{"compound": "hexagonal Zn4YMg", "space_group": "P6/mmm, hexagonal", "method": "GGA-PBEsol", "formation energy [eV atom⁻¹]": -0.30}